Simulation summary

formula  symmetry  system  theory  remark  result
SmCrS3  Pnma  (101) surface, ending in S over Sm, from the bulk band edges  r2SCAN  4f levels left out  ionisation energy 5.77 eV
CaBi2RhO6  P21/c  (010) surface, ending in half a plane of O over O, BiO, CaRh, BiO, O, 2 O and O  r2SCAN  -  sphere-integrated magnetic moment of the topmost rhodium atoms 0.00 μ_B